With HSE, we obtain for orthorhombic BiNbO4 (space group Cmc21) a lattice parameter a of 3.892 Å, a b lattice parameter of 15.15 Å, a cell length c of 5.659 Å, a ρ of 7.282 g cm⁻³, an avg. NN distance r_NN of 2.000 Å and a minimum distance from Bi to its nearest neighbors of 2.236 Å. Experiment gives BiNbO4 (phase not stated) a density of 7.297 g/cm³ (from XRD lattice parameters). Calculations on trigonal ZnO (space group P3m1) (ε_[11-20] = +1.2%, uniaxial) with r²SCAN yield a lattice parameter a of 3.225 Å, a cell length c of 13.10 Å, a ρ of 5.674 g cm⁻³, an avg. NN distance r_NN of 1.977 Å, a minimum distance from O to its nearest neighbors of 1.975 Å and a longest O bond length in the first coordination shell of 1.980 Å. In the lab, unstrained ZnO (zincite, P63mc) shows a density of 5.6 g/cm³.